Simulation summary

## LaO (lanthanum monoxide) in Fm-3m, with the lattice vectors of NdO
DFT (PBE) results
remark: without LO-TO splitting
maximum zone-center phonon frequency (no LO-TO splitting): 373 cm-1

## SnSiO4 in Cmmm, pressure: 3 GPa
DFT (PBEsol) results
calculated smallest valence-to-conduction band gap at the same k-point: 2.219 eV

## HgZnSe2 in R3m, +2% (0001) biaxial strain, out-of-plane dimension fixed
PET-OMat-S (machine-learned potential) results
remark: without LO-TO splitting
maximum zone-center phonon frequency (no LO-TO splitting): 186 cm-1

## Tm4MgHgS8 in F-43m
DFT-LDA results
ρ: 5.946 g cm⁻³
average nearest-neighbour interatomic distance: 2.530 Å
length of lattice vector a: 10.89 Å
average distance from the Mg site to its 4 nearest neighbors: 2.455 Å

## InNbCGe in R3m
PET-MAD-S 1.6 (machine-learned potential) results
remark: doubtful: it relaxed to a cell whose proportions differ from the given one's by over 8%; without LO-TO splitting
maximum zone-center phonon frequency (no LO-TO splitting): 562 cm-1

## Mn2PdAu in Fm-3m
r2SCAN+rVV10 results
remark: not the ground state
DOS within ~0.2 eV of EF: 0.405 states/eV per atom
average vF: 9.046 10⁵ m/s
spin polarization ratio near the Fermi energy: -28.20 %
largest on-site spin moment: 4.157 μB

## SnSeS, two-dimensional crystal, biaxially strained in plane by +0.75%
DFT-LDA results
electron affinity: 5.6 eV

## Ti3Ta2Al11 in P4mm, +3.6% strain applied along the [100] axis
r2SCAN meta-GGA results
DOS within ~0.4 eV of EF: 0.390 states/eV per atom

## HfSSe in P3m1
GW (G0W0 from PBEsol) results
calculated smallest valence-to-conduction band gap at the same k-point: 2.346 eV

## Mg4CdZnO6 in P-3m1, +2% strain applied along the [11-20] axis
PW91 results
calculated smallest valence-to-conduction band gap at the same k-point: 2.240 eV

## WO3 (tungstia) in P4/nmm
r2SCAN meta-GGA results
calculated band gap: 0.9 eV
measured: WO3 (P21/c): band gap = 2.75 eV

## IrPtCoAl3 in P4mm, -1.6% strain applied along the [100] axis
DFT-LDA results
DOS within ~0.2 eV of EF: 0.338 states/eV per atom

## spinel Mg2VO4, ferromagnetic (001) planes stacked antiferromagnetically
LAK results
remark: doubtful: it includes the strain energy of another functional's geometry
energy relative to the ferromagnetically initialized configuration: 31.41 meV per V atom

## Mn2Ag4GaSi in R-3m
SCAN results
remark: doubtful: it includes the strain energy of another functional's geometry
enthalpy of formation: 0.1 eV/atom

## PdNi3 in Cmmm
LAK results
remark: doubtful: it includes the strain energy of another functional's geometry
enthalpy of formation: 0.1 eV/atom

## Mo2Ni3P in P63/mmc, -2.25% biaxial strain in the (10-10) plane
SevenNet-l3i5 (machine-learned potential) results
mean atomic volume: 12 Å³ per atom

## Pd3Ni4Ge4Si in I4mm
r2SCAN meta-GGA results
length of lattice vector a: 5.273 Å
lattice constant c: 11.86 Å
ρ: 8.791 g cm⁻³
average nearest-neighbour interatomic distance: 2.415 Å
smallest first-neighbour distance of palladium: 2.397 Å
longest Pd bond length in the first coordination shell: 2.768 Å

## ZrW3Si8 in Cm
RPBE results
remark: doubtful: it includes the strain energy of another functional's geometry
enthalpy of formation: -0.1 eV/atom

## W2MoO9 in P-3m1, +3% uniaxial deformation along [0001], cell otherwise fixed
DFT (PBEsol) results
strain energy Es: 11.79 meV per atom
σ (uniaxial, tension positive): 9.410 GPa

## La2RuMnO6 in Fm-3m
DFT-LDA results
elastic constant C44: 20.80 GPa
largest on-site spin moment: 2.208 μB

## WSSe in P-3m1, +3% (0001) biaxial strain, out-of-plane dimension fixed
GFN1-xTB (tight binding) results
strain energy Es: 21.19 meV per atom
avg. in-plane stress (+ = tension): 5.966 GPa

## RbAgO in I4/mmm, -1% biaxial strain in the (001) plane
DFT (PBEsol) results
remark: doubtful
hole effective mass (harmonic mean over directions): 3.485 m0

## cubic perovskite SrCoO3 in Pm-3m, -2.4% biaxial strain in the (001) plane
HSE06 hybrid DFT results
largest on-site spin moment: 2.007 μB
measured: SrCoO3 (cubic perovskite, Pm-3m): ordered moment = 2.5 μB (single crystal, for Co, high-pressure synthesis)

## Al3GaSb2As2 in Fmm2, -0.8% biaxial strain in the (001) plane
LAK results
hole effective mass (harmonic mean over directions): 0.198 m0